## lanthanum nickel gold antimonide La2Ni4AuSb3 [P-4m2, tetragonal], neutral antimony interstitial, 30-atom cell
DFT-r2SCAN results
maximum host-atom displacement: 2.309 Å

## Hf3CrAl3Ge2 [P31m], neutral Hf interstitial, 27-atom cell
DFT-PBEsol results
maximum host-atom displacement: 2.646 Å

## intermetallic Sc10Ga3Bi3 [P-62m, hexagonal], neutral bismuth interstitial, 32-atom cell
DFT-r2SCAN results
maximum host-atom displacement: 3.501 Å

## scandium indium aluminum nitride Sc2InAl3N6 [P-3m1, trigonal], neutral nitrogen interstitial, 48-atom cell
DFT-r2SCAN results
maximum host-atom displacement: 0.565 Å